Simulation summary

Q: What does PET-OMAD-S (machine-learned potential) give for La₃Cu₃Bi₄ (space group I4̄3d, No. 220) (+2% axial strain in the [110] direction)?
A: The average volume per atom is 25.0 Å³/atom.

Task: estimate the r²SCAN-L result for WOBr₂I₂ (space group P1, No. 1).
Answer: calculated bandgap energy 0.49 eV

Task: estimate the PBEsol result for Sr2MnO3 (space group C2/c) (+2% biaxial strain in the (001) plane, other dimensions held) (remark: not the ground state).
Answer: electron effective mass 0.68 mₑ

Task: estimate the LDA (VWN) result for Cu₂AuSn (space group P4/mmm, No. 123).
Answer: DOS near E_F (about ±0.2 eV) 0.305 states/eV per atom

Task: estimate the PBEsol result for Pd₇Sn₃ (space group C2/m, No. 12).
Answer: formation energy -0.53 eV per atom

Q: What does PBEsol give for Pb4GeS4Se (space group R3m)?
A: The average volume per atom is 24.8 Å³/atom.

Q: What does HSEsol give for C₁₄H₁₄N₄O₄ (space group P1̄, No. 2) (at 1 GPa)?
A: The calculated smallest direct gap is 3.104 eV.

Task: estimate the r²SCAN+rVV10 result for HfSnPt₂Se₈ (space group P2/m, No. 10) ((001) biaxial strain, ε = +1.5%).
Answer: cell parameter a 6.486 angstrom, unit cell dimension b 3.819 angstrom, cell length c 11.67 angstrom, density 7.575 g/cm^3, mean distance to the closest neighbouring atom 2.569 angstrom and d_min(Sn–first shell) 2.669 angstrom

Task: estimate the r²SCAN result for a 2D sheet of Sb₄S₃Se₃ (in-plane ε_xx = ε_yy = +2%).
Answer: mean distance to the closest neighbouring atom 2.545 angstrom, thickness between the outermost atoms 6.878 angstrom, d_min(Se–first shell) 2.640 angstrom and longest Se bond length in the first coordination shell 2.894 angstrom

Task: estimate the r²SCAN result for Hf₃ZrO₈ (space group P4̄m2, No. 115).
Answer: cell parameter a 3.571 angstrom, cell length c 10.37 angstrom, density 9.472 g/cm^3 and mean distance to the closest neighbouring atom 2.058 angstrom

Q: What does r²SCAN give for rhombohedral Lu₆MoO₁₂ (space group R3̄, No. 148) (-1% axial strain in the [0001] direction)?
A: The energy difference ΔE with respect to the unstrained lattice is 1.216 meV/atom and the σ_uniaxial (tensile > 0) is -2.504 GPa.

Task: estimate the r²SCAN result for CuInSn2O6 (space group R3).
Answer: cell parameter a 5.405 angstrom, cell length c 14.73 angstrom, density 6.839 g/cm^3 and mean distance to the closest neighbouring atom 2.047 angstrom

Task: estimate the MACE-MPA-0 (machine-learned potential) result for SiSeS (space group Pm, No. 6) (remark: doubtful: it includes the strain energy of another functional's geometry).
Answer: ΔE relative to the Pbcm ordered structure (33% unlike pairs) -5.071 meV/atom

Task: estimate the PBE0 result for In₃GaSe₃S (space group R3m, No. 160) ([112̄0], [0001] shear strain component = +3.6%).
Answer: calculated smallest direct gap 1.819 eV

Task: estimate the r²SCAN result for LuGaO3 (space group Imma) (remark: doubtful).
Answer: directionally averaged hole effective mass (harmonic mean) 1.316 mₑ

Q: What does HSE06+D3 give for In₂AlTeSe₂ (space group Cm, No. 8) ((001) biaxial strain, ε = -1%)?
A: The calculated smallest direct gap is 1.762 eV, the energy difference ΔE with respect to the unstrained lattice is 1.660 meV/atom and the mean in-plane stress σ_∥ (positive = tensile) is -0.866 GPa.

Task: estimate the GAM result for Sr₃Mo₂Se₇ (space group I4/mmm, No. 139).
Answer: DOS near E_F (about ±0.4 eV) 0.642 states/eV per atom, spin polarisation in the vicinity of the Fermi level 62.85 % and maximum local spin moment 2.059 Bohr magnetons

Q: What does PBEsol give for AgZnPS2O2 (space group C2)?
A: The electron effective mass is 0.31 mₑ.

Q: What does PET-MAD-S 1.6+D3(BJ) (machine-learned potential) give for Bi₃CuSiSe₇ (space group P6₃, No. 173)?
A: The lowest optical phonon frequency at Γ (imaginary shown as negative) is 22.53 1/cm.

Task: estimate the HSE06 result for Hg2ZnTe3 (space group Immm) (on the lattice of Cd2ZnTe3).
Answer: DOS near E_F (about ±0.2 eV) 0.466 states/eV per atom

Q: What does PET-OMat-S (machine-learned potential) give for Cr₆FePt₅ (space group Immm, No. 71)?
A: The bulk elastic modulus is 208 GPa.

Task: estimate the TPSS result for Pt₃CuGe₆ (space group R3̄m, No. 166) (+3% axial strain in the [0001] direction).
Answer: DOS near E_F (about ±0.2 eV) 0.353 states/eV per atom

Q: What does r²SCAN give for Co₂Cu₃NiAl₆ (space group Pm, No. 6) (under uniaxial strain of +4.5% in the [001] direction, other dimensions fixed)?
A: The mean distance to the closest neighbouring atom is 2.483 angstrom, the d_min(Co–first shell) is 2.432 angstrom and the longest Co bond length in the first coordination shell is 2.562 angstrom.

Task: estimate the PET-OMat-S (machine-learned potential) result for Ag₂MgGeSe₃Te (space group Cm, No. 8).
Answer: average volume per atom 28.1 Å³/atom